Calculated properties

PBEsol gives a nanosheet of W₃NbS₇Se a calculated E_g of 0.0 eV.
GLLB-SC gives rhombohedral LiYTi₂O₆ (R3, No. 146) (ε_[11-20] = +1%, uniaxial) (remark: doubtful) a conduction-band effective mass of 2.08 m_0.